Simulation summary

- unsupported (111) nanosheet comprising 5 cationic layers of orthorhombic Pca21-HfO$_2$, spontaneous polarization along c, positive termination takes up 1 NH$_2$⁻ and negative termination 1 H⁺, both per 45 Å²: r²SCAN+rVV10 (remark: not checked against measurements; sensitive to the arrangement of H; the k-mesh can miss a band edge) E$_{vac}$ − E$_{CBM}$(bulk) at the positive polar face 1.69 eV, EA (bulk band edge, negative polar face) 1.54 eV